* TiNbMo$_{2}$ (space group P2/m): r2SCAN meta-GGA average DOS within approximately ±0.2 eV of the Fermi level 1.094 states/eV per atom, average electron speed at the Fermi level 4.033 10⁵ m/s, Voigt–Reuss–Hill shear modulus 58.15 GPa, Young's modulus (Voigt–Reuss–Hill average) 159.1 GPa, direction-averaged Drude plasma frequency 6.556 eV, orientationally averaged ρλ figure of merit 6.247 10⁻¹⁶ Ω m²